Simulation summary

| Crystal | Symmetry | Case | Theory | Substitution energy [eV] |
|---|---|---|---|---|
| tetragonal Ti₂CrCoPt₂Al₂ | P4̄m2 | Cu_{Pt} center (site 1 of 2), 1 out of 8 | PBEsol | 2.1 |